K₃CoS₃ (C2/m, monoclinic) / DFT-r2SCAN / atomic volume: 28 A^3/atom
FeCo2P6 (P21/c) / DFT-HSE06 / calculated electronic band gap: 1.0 eV
LaTiAsO₆ (P312, trigonal) / DFT-r2SCAN / magnetic moment per atom: 0.0 μB/atom
LiGaB₂O₅ (Pna2₁, orthorhombic) / DFT-r2SCAN / atomic volume: 11 A^3/atom
NaRuO3 (Pnna) / DFT-r2SCAN / magnetic moment per atom: 0.0 μB/atom
K₃YIr₂O₉ (P6₃/mmc, hexagonal) / DFT-HSE06 / largest site-resolved magnetic moment: 1.08 μ_B / saturation magnetisation μ_0M_s: 0.00 T / energy by which FM order is favored over the best competing order: -127 meV per magnetic atom
(C₃H₃N₃)₂(I₂) (P-1, triclinic) / DFT-r2SCAN / enthalpy of formation: 0.2 eV/atom
MgPtTe₂Br₂ (P3m1, trigonal) / r²SCAN+rVV10 / enthalpy of formation: -1.0 eV/atom
S₃O₄Cl₆ (C2, monoclinic) / r²SCAN+D4 / calculated electronic band gap: 2.8 eV
Fe5Pt3 (Cmmm) / DFT-r2SCAN / enthalpy of formation: -0.2 eV/atom
EuLuAl₂O₆ (Pmc2₁, orthorhombic) / DFT-r2SCAN / atomic volume: 10 A^3/atom
CsCuF₄ (P4/mmm, tetragonal) / DFT-r2SCAN / proportion of fluorine p states at the valence band edge: 66 %